{"formula": "pristine CoSi2(111) terminated by a complete Si–Co–Si triple layer", "case": "W atom (in C5O5W; bonded to 5 C, and to 2 Si and Co of the surface) of reacted W(CO)6 (split into C5O5W (on Co and Si) and CO (on Co)), areal coverage of 0.91 per square nanometer", "xc": "r2SCAN on r2SCAN+rVV10 geometries", "remark": "other products may be lower", "initial-state Bader charge of W (no core hole) [e]": 1.43, "final-state partial charge on W from Bader analysis, including the charge of the core hole [e]": 1.10, "screening electrons gained by the adsorbate with the core hole (Bader count, which overstates charge transfer)": 0.83}
{"formula": "ruthenium monoaluminide (RuAl)", "sg": "Pm-3m", "case": "substitutional W on the Al site at the [001](110) unstable stacking fault", "xc": "r2SCAN meta-GGA", "remark": "this method probably overstates the magnetism", "tungsten Bader net charge at the nearest site to the fault plane [e]": 0.79, "dNN(W), site closest to fault plane [angstrom]": 2.464, "Bader charge on W in the bulk-like region far from the fault [e]": 0.91, "shortest bond length of W in the bulk-like region away from the fault [angstrom]": 2.592}
{"formula": "adsorbate-free W (110) facet", "case": "surface W atom (bonded to H and 10 W, and to S of the adsorbate; 0.1 Å above the adsorbate-free surface's top heavy atom) beside the adsorbed product of the step EtSH → SEt* + H* (EtSH dissociates at a bond to H), areal coverage of 0.88 per square nanometer", "xc": "r2SCAN on r2SCAN+rVV10 geometries", "remark": "the product may have lower forms", "initial-state Bader charge of W (no core hole) [e]": 0.29, "final-state partial charge on W from Bader analysis, including the charge of the core hole [e]": -0.27}
{"formula": "amorphous HfO2 with 6.7 OH per nm²", "case": "W atom (bonded to 6 F, and to O of the surface) of intact adsorbed WF6, coverage 0.84 per nm²", "xc": "r2SCAN on r2SCAN+rVV10 geometries", "remark": "one small patch, and a learned potential made the glass; partly dissociated, with a bond stretched by over 18%; a bond of the surface opens; less sure, as electrons probably drifted into a level that the hole pulls down", "final-state partial charge on W from Bader analysis, including the charge of the core hole [e]": 3.13, "screening electrons gained by the adsorbate with the core hole (Bader count, which overstates charge transfer)": 0.47}
{"formula": "o-phase Hf0.5Zr0.5O2 with W(001) top and bottom electrodes", "case": "W atom (bonded to 9 W at 2.58 to 3.44 Å and 1 Zr at 3.10 Å; in the electrode's outer plane that the polarization points away from) in a stack", "xc": "r2SCAN meta-GGA", "remark": "one small model of the interface", "ground-state atoms-in-molecules (AIM) charge on W [e]": -0.36}
{"formula": "2H-tungsten(IV) selenide", "case": "chlorine dopant on a selenium site (Cl(Se)), 2H polytype, experimental lattice constants, charge state +1", "xc": "r2SCAN meta-GGA", "average Bader charge of 3 W atoms 2.5 Å from the defect center [e]": 1.11, "net Bader charge of one selenium atom located 3.2 Å from the centre of the defect [e]": -0.52, "average Bader charge of 6 Se atoms 3.3 Å from the defect center [e]": -0.53, "average Bader charge of 3 Se atoms 3.8 Å from the defect center [e]": -0.55, "average Bader charge of 2 W atoms 4.1 Å from the defect center [e]": 1.08, "average Bader charge of 4 Se atoms 4.6 Å from the defect center [e]": -0.51}
{"formula": "α-cristobalite SiO2(101) with 4.9 Q³ silanols/nm²", "case": "W atom (in F4HOW; bonded to O and 4 F, and to O of the surface) of the adsorbed product of the step O-WF5* + H2O → O-WF4(OH)* + HF (earlier: WF6 binds at O-H and loses F as HF), areal coverage of 0.61 per square nanometer", "xc": "r2SCAN on r2SCAN+rVV10 geometries", "remark": "the product may have lower forms", "initial-state Bader charge of W (no core hole) [e]": 3.34}
{"formula": "bixbyite indium sesquioxide", "sg": "Ia-3", "case": "nitrogen dopant on an oxygen site complexed with a tungsten dopant on an indium site (N(O)–W(In)), charge +2, on the In site with 6 O at 2.13 to 2.23 Å, atom: W with 1 N at 1.80 Å and 5 O at 1.91 to 2.30 Å, part of the defect", "xc": "r2SCAN meta-GGA", "ground-state partial charge on tungsten from Bader analysis [e]": 2.83}
{"formula": "elemental ruthenium (Ru)", "sg": "P63/mmc", "case": "W_Ru at the (10-12) CTB", "xc": "r2SCAN meta-GGA", "Q_Bader of W on the tighter site of the fault plane [e]": 0.90, "dNN(W), tighter site in the fault plane [angstrom]": 2.533, "Bader charge on W in the bulk-like region far from the fault [e]": 0.91, "shortest bond length of W in the bulk-like region away from the fault [angstrom]": 2.647, "relaxation volume at a bulk-like site far from the fault plane [Å3]": 2.3}
{"formula": "one W atom on a substrate-free 1H-WSe2 single layer with an isolated Se vacancy in the upper atomic plane of Se", "case": "where the adatom comes to rest after approaching the upper face", "xc": "r2SCAN+rVV10", "net Bader charge of W [e]": 0.33, "Hirshfeld spin population of W, N↑ − N↓ [μ_B]": 1.52, "total magnetic moment [μ_B]": 2, "shortest W–W interatomic distance [angstrom]": 2.51}
{"formula": "one W atom on free-standing monolayer graphene with a single C vacancy at 4% biaxial stretching", "case": "relaxed adsorption geometry", "xc": "r2SCAN+rVV10", "net Bader charge of W [e]": 1.37, "Hirshfeld spin population of W, N↑ − N↓ [μ_B]": 1.47, "total magnetic moment [μ_B]": 2, "minimum W–C separation [angstrom]": 1.94}
{"formula": "niobium(III) nitride (NbN)", "sg": "P-6m2", "case": "interstitial tungsten (W(i)) diffusion", "xc": "r2SCAN meta-GGA", "Bader charge of W in the lowest-energy configuration [e]": 0.89, "local magnetic moment on W in the most stable configuration [μ_B]": 0.0, "defect relaxation volume in the ground state [Å3]": 32.2, "shortest W–N interatomic distance in the most stable configuration [angstrom]": 1.97, "shortest W–Nb interatomic distance in the most stable configuration [angstrom]": 2.46}
{"formula": "one W adatom on free-standing monolayer 1H-MoS2 with a 21.8° pentagon-heptagon tilt boundary containing S-S bonds", "case": "relaxed adsorption geometry", "xc": "r2SCAN+rVV10", "net Bader charge of W [e]": 1.31, "minimum W–S separation [angstrom]": 2.34, "minimum W–Mo separation [angstrom]": 2.56}
{"formula": "VN", "sg": "P-6m2", "case": "W migration by the vacancy mechanism, on V's site, paired with a vacancy of V", "xc": "r2SCAN meta-GGA", "QTAIM (Bader) net atomic charge of W at the saddle point [e]": 1.59, "magnetic moment of W at the transition state [μ_B]": 0.3, "relaxation volume ΔV_rel at the transition state [Å3]": 5.3, "minimum W-N distance at the transition state [angstrom]": 1.87}
{"formula": "clean α-Al2O3(0001) surface", "case": "W atom (bonded to 6 C) of intact adsorbed W(CO)6, areal coverage of 0.73 per square nanometer", "xc": "r2SCAN on r2SCAN+rVV10 geometries", "remark": "less sure, as electrons probably drifted into a level that the hole pulls down", "final-state partial charge on W from Bader analysis, including the charge of the core hole [e]": 1.33, "screening electrons gained by the adsorbate with the core hole (Bader count, which overstates charge transfer)": 0.16}
{"formula": "adsorbate-free Mo (110) facet", "case": "W atom (in C4O4W; bonded to 4 C and O, and to 2 Mo of the surface) of the adsorbed product of the step W(CO)5* → W(CO)4* + CO* (earlier: W(CO)6 dissociates at its bond to CO), areal coverage of 0.89 per square nanometer", "xc": "r2SCAN on r2SCAN+rVV10 geometries", "remark": "the product may have lower forms", "initial-state Bader charge of W (no core hole) [e]": 1.40, "final-state partial charge on W from Bader analysis, including the charge of the core hole [e]": 0.98, "screening electrons gained by the adsorbate with the core hole (Bader count, which overstates charge transfer)": 1.07}
{"formula": "W_Ta substitutional defect in amorphous Ir45Ta55", "case": "site average", "xc": "r2SCAN meta-GGA", "remark": "a learned potential made the glass", "net Bader charge of W [e]": 0.09, "atoms-in-molecules (AIM) volume of W [Å3]": 16.1, "magnetic moment of W [μ_B]": 0.0, "distance from W to its nearest neighbor [angstrom]": 2.65}
{"formula": "monoclinic HfO2(010) between W(110) electrodes", "case": "W atom (bonded to 2 O at 2.10 to 2.14 Å and 6 W at 2.66 to 3.29 Å; in the electrode's outer plane) in a stack", "xc": "r2SCAN meta-GGA", "remark": "one small model of the interface", "ground-state atoms-in-molecules (AIM) charge on W [e]": 0.51}
{"formula": "indium gallium zinc oxide (InGaZnO4)", "sg": "P2/m", "case": "tungsten dopant on an indium site complexed with a vacant zinc site (W(In)–Va(Zn)), Ga and Zn ordered in rows, charge +1, on the In site with 6 O at 2.17 to 2.23 Å, atom: W with 7 O at 1.82 to 2.39 Å, part of the defect", "xc": "r2SCAN meta-GGA", "ground-state partial charge on tungsten from Bader analysis [e]": 3.00}
{"formula": "one W atom on free-standing pristine monolayer 1T-PtSe2", "case": "where it lands", "xc": "r2SCAN+rVV10", "net Bader charge of W [e]": 1.42, "Hirshfeld spin population of W, N↑ − N↓ [μ_B]": 1.02, "total magnetic moment [μ_B]": 2, "minimum W–Pt separation [angstrom]": 2.35, "minimum W–Se separation [angstrom]": 2.40}
{"formula": "W_Mo substitutional defect in amorphous MoN", "case": "site average", "xc": "r2SCAN meta-GGA", "remark": "a learned potential made the glass", "net Bader charge of W [e]": 1.55, "atoms-in-molecules (AIM) volume of W [Å3]": 12.5, "magnetic moment of W [μ_B]": 0.0, "distance from W to its nearest neighbor [angstrom]": 2.01}
{"formula": "one W atom on free-standing monolayer 1H-TaS2 with one Ta vacancy", "case": "where it lands", "xc": "rev-vdW-DF2", "net Bader charge of W [e]": 1.25, "Hirshfeld spin population of W, N↑ − N↓ [μ_B]": 0.00, "total magnetic moment [μ_B]": 0, "minimum W–S separation [angstrom]": 2.45, "minimum W–Ta separation [angstrom]": 3.23}